Calculated properties

InGaZnO₄ in P2/m, Li–Sn defect pair (LiZn–SnGa), ordered cations, spin moment of 1 μB in the +1 charge state and 0 μB in the 0 charge state
functional: HISS
remark: from an extrapolated curve; such values missed their lab check
relaxation energy (charge +1, from the geometry of charge 0): 1.21 eV
Huang Rhys factor (charge +1, from the geometry of charge 0): 35

rutile TiO₂ in P4₂/mnm, Cu atom occupying a Ti lattice site (CuTi), net spin moment: 1 μB for charge -2, 0 μB for charge -3
functional: DD-r²SCAN
remark: a lower electronic state was found; depends on the cell's size; such values missed their lab check
relaxation energy (charge -2, from the geometry of charge -3): 0.72 eV
Huang Rhys factor (charge -2, from the geometry of charge -3): 17
effective phonon energy (charge -2, along the -2/-3 configuration coordinate): 32 meV
relaxation energy (charge -3, from the geometry of charge -2): 0.66 eV
Huang Rhys factor (charge -3, from the geometry of charge -2): 17
effective phonon energy (charge -3, along the -2/-3 configuration coordinate): 28 meV

HfO2 in Pca21, W on Hf's site, net spin 0 μB at charge -4 and 1 μB at charge -5
functional: HISS
remark: one charge is never the lowest (negative U); an unsure charge correction; such values missed their lab check
relaxation energy (charge -4, from the geometry of charge -5): 1.08 eV
Huang Rhys factor (charge -4, from the geometry of charge -5): 35
effective phonon energy (charge -4, along the -4/-5 configuration coordinate): 25 meV
relaxation energy (charge -5, from the geometry of charge -4): 0.96 eV
Huang Rhys factor (charge -5, from the geometry of charge -4): 31
effective phonon energy (charge -5, along the -4/-5 configuration coordinate): 25 meV

cubic BAs, Bi atom occupying a B lattice site (BiB), net spin moment: 0 μB for charge +2, 1 μB for charge +1
functional: HSE06
remark: such values missed their lab check
relaxation energy (charge +2, from the geometry of charge +1): 0.08 eV
Huang Rhys factor (charge +2, from the geometry of charge +1): 2.4
effective phonon energy (charge +2, along the +2/+1 configuration coordinate): 34 meV
relaxation energy (charge +1, from the geometry of charge +2): 0.08 eV
Huang Rhys factor (charge +1, from the geometry of charge +2): 2.5
effective phonon energy (charge +1, along the +2/+1 configuration coordinate): 33 meV

zinc-blende AlAs, Al-on-As antisite defect (AlAs), net spin moment: 0 μB for charge +4, 1 μB for charge +3
functional: HISS
remark: one charge is never the lowest (negative U); such values missed their lab check
relaxation energy (charge +4, from the geometry of charge +3): 0.60 eV
Huang Rhys factor (charge +4, from the geometry of charge +3): 30
effective phonon energy (charge +4, along the +4/+3 configuration coordinate): 19 meV
relaxation energy (charge +3, from the geometry of charge +4): 0.56 eV
Huang Rhys factor (charge +3, from the geometry of charge +4): 29
effective phonon energy (charge +3, along the +4/+3 configuration coordinate): 18 meV

monoclinic ZrO₂, Sb atom occupying a Zr lattice site (SbZr), net spin moment: 0 μB for charge +1, 1 μB for charge 0
functional: HSE06
remark: one charge is never the lowest (negative U); such values missed their lab check
relaxation energy (charge +1, from the geometry of charge 0): 1.46 eV
Huang Rhys factor (charge +1, from the geometry of charge 0): 30
effective phonon energy (charge +1, along the +1/0 configuration coordinate): 45 meV
relaxation energy (charge 0, from the geometry of charge +1): 1.42 eV
Huang Rhys factor (charge 0, from the geometry of charge +1): 33
effective phonon energy (charge 0, along the +1/0 configuration coordinate): 38 meV

C in Fd3̄m, substitutional Rh atom (RhC), net spin moment: 1 μB for charge 0, 0 μB for charge -1
functional: HSE06
remark: the spin is unsure; such values missed their lab check
relaxation energy (charge 0, from the geometry of charge -1): 0.34 eV
Huang Rhys factor (charge 0, from the geometry of charge -1): 13
effective phonon energy (charge 0, along the 0/-1 configuration coordinate): 27 meV
relaxation energy (charge -1, from the geometry of charge 0): 0.26 eV
Huang Rhys factor (charge -1, from the geometry of charge 0): 7.6
effective phonon energy (charge -1, along the 0/-1 configuration coordinate): 34 meV

4H-SiC in P63mc, Si on C's site next to interstitial O, on the hexagonal site of C, net spin 1 μB at charge -1 and 0 μB at charge -2
functional: r²SCAN
remark: one charge is never the lowest (negative U); such values missed their lab check
relaxation energy (charge -1, from the geometry of charge -2): 0.67 eV
Huang Rhys factor (charge -1, from the geometry of charge -2): 14
effective phonon energy (charge -1, along the -1/-2 configuration coordinate): 43 meV
relaxation energy (charge -2, from the geometry of charge -1): 0.67 eV
Huang Rhys factor (charge -2, from the geometry of charge -1): 14
effective phonon energy (charge -2, along the -1/-2 configuration coordinate): 42 meV

β-Si₃N₄, vacancy–H defect pair (V_N–Hᵢ), N site type: 3 × Si at mean 1.73 Å, spin polarization 1 μB at q = +1 and 0 μB at q = 0, metastable minimum used for q = 0
functional: DD-r²SCAN
remark: one charge is never the lowest (negative U); a lower electronic state was found; such values missed their lab check
relaxation energy (charge +1, from the geometry of charge 0): 1.48 eV
Huang Rhys factor (charge +1, from the geometry of charge 0): 37
effective phonon energy (charge +1, along the +1/0 configuration coordinate): 36 meV
relaxation energy (charge 0, from the geometry of charge +1): 1.61 eV
Huang Rhys factor (charge 0, from the geometry of charge +1): 31
effective phonon energy (charge 0, along the +1/0 configuration coordinate): 47 meV

zinc-blende GaP, P-on-Ga antisite defect (PGa), net spin moment: 1 μB for charge +1, 0 μB for charge 0
functional: HISS
remark: such values missed their lab check
relaxation energy (charge +1, from the geometry of charge 0): 1.48 eV
relaxation energy (charge 0, from the geometry of charge +1): 0.38 eV

2H-AlN, Fe atom occupying an Al lattice site (FeAl), net spin moment: 4 μB for charge +1, 5 μB for charge 0
functional: HISS
remark: such values missed their lab check
relaxation energy (charge +1, from the geometry of charge 0): 0.61 eV
Huang Rhys factor (charge +1, from the geometry of charge 0): 8.3
effective phonon energy (charge +1, along the +1/0 configuration coordinate): 63 meV
relaxation energy (charge 0, from the geometry of charge +1): 0.67 eV
Huang Rhys factor (charge 0, from the geometry of charge +1): 8.7
effective phonon energy (charge 0, along the +1/0 configuration coordinate): 68 meV

diamond cubic Si, Ge–Fe defect pair (Ge_Si–Feᵢ), net spin moment: 3 μB for charge +1, 2 μB for charge 0
functional: HISS
remark: the pair isn't bound at some charges; such values missed their lab check
relaxation energy (charge +1, from the geometry of charge 0): 0.12 eV
Huang Rhys factor (charge +1, from the geometry of charge 0): 4.2
effective phonon energy (charge +1, along the +1/0 configuration coordinate): 29 meV
relaxation energy (charge 0, from the geometry of charge +1): 0.12 eV
Huang Rhys factor (charge 0, from the geometry of charge +1): 4.0
effective phonon energy (charge 0, along the +1/0 configuration coordinate): 30 meV

HfZrO₄ in Pc, Sb atom occupying a Hf lattice site (SbHf), net magnetization 0 μB (q = -3), 1 μB (q = -4), metastable geometry for q = -4
functional: r²SCAN
remark: one charge is never the lowest (negative U); the same atoms are lower as another defect; one charge would lose its carrier to a band; such values missed their lab check
relaxation energy (charge -3, from the geometry of charge -4): 1.43 eV
Huang Rhys factor (charge -3, from the geometry of charge -4): 49
effective phonon energy (charge -3, along the -3/-4 configuration coordinate): 25 meV
effective phonon energy (charge -4, along the -3/-4 configuration coordinate): 24 meV

zinc-blende GaAs in F-43m, interstitial As, net spin 1 μB at charge 0 and 0 μB at charge -1, in a metastable form at charge 0
functional: DD-r²SCAN
remark: such values missed their lab check
relaxation energy (charge 0, from the geometry of charge -1): 0.28 eV
Huang Rhys factor (charge 0, from the geometry of charge -1): 33
effective phonon energy (charge 0, along the 0/-1 configuration coordinate): 8 meV
relaxation energy (charge -1, from the geometry of charge 0): 0.32 eV
Huang Rhys factor (charge -1, from the geometry of charge 0): 25
effective phonon energy (charge -1, along the 0/-1 configuration coordinate): 12 meV

hexagonal La₂O₃, Sn atom occupying a La lattice site (SnLa), net magnetization 0 μB (q = -1), 1 μB (q = -2), metastable geometry for q = -1
functional: HSE06
remark: one charge is never the lowest (negative U); such values missed their lab check
relaxation energy (charge -1, from the geometry of charge -2): 1.83 eV

zinc-blende BN, native B interstitial (Bᵢ), net spin moment: 1 μB for charge 0, 0 μB for charge -1
functional: HSE06
remark: such values missed their lab check
relaxation energy (charge 0, from the geometry of charge -1): 0.51 eV
Huang Rhys factor (charge 0, from the geometry of charge -1): 3.7
effective phonon energy (charge 0, along the 0/-1 configuration coordinate): 130 meV
relaxation energy (charge -1, from the geometry of charge 0): 0.50 eV
Huang Rhys factor (charge -1, from the geometry of charge 0): 3.6
effective phonon energy (charge -1, along the 0/-1 configuration coordinate): 130 meV